Computed values

tetragonal niobium monophosphide(110) surface (I41md, no. 109), t_film = 5.9 Å
functional: WC
remark: doubtful: it includes the strain energy of another functional's geometry
surface energy σ: 2.44 J m-2

hexagonal ordered Sn0.5Ge0.5(11-20) surface (P63/mmc, no. 194), t_film = 9.7 Å
functional: LDA
surface energy σ: 0.73 J m-2

tetragonal rutile tin(IV) oxide(100) surface, t_film = 9.5 Å
functional: RPBE
surface energy σ: 0.84 J m-2

orthorhombic NbPSe(100) surface (Immm, no. 71), t_film = 3.4 Å
functional: PBE
remark: doubtful: it includes the strain energy of another functional's geometry
surface energy σ: 0.77 J m-2

NiPt (R-3m), (11-20) surface, 4.0 Å film
functional: revPBE
surface energy σ: 2.16 J m-2

CdZnO2 (Pmc21), (010) surface, 6.1 Å film
functional: MACE-MPA-0+D3(BJ) (machine-learned potential)
surface energy σ: 0.93 J m-2

cubic LiCd intermetallic (Fd-3m, no. 227), (110) face, t_film = 9.2 Å
functional: PET-OMAD-S (machine-learned potential)
surface energy σ: 0.73 J m-2

monoclinic ordered Cd0.4Hg0.6Se0.4Te0.6(010) surface (Cm, no. 8), t_film = 9.2 Å
functional: r2SCAN
surface energy σ: 0.20 J m-2